Calculated properties

harmonic transition-state theory on optB88-vdW//rev-vdW-DF2 gives HCOOH(ads) → HCO(ads) + OH(ads) on Cp-precovered Ru(10-15) (1.8 (Cp) per nm²) (1.69 nm² cell) (remark: the same calculation in rev-vdW-DF2 missed its lab check on clean surfaces' barriers; any barrier to entering the layer is left out) a log₁₀ of the reaction probability per gas-surface collision at 300 °C, without blocking by the layer of 0.0.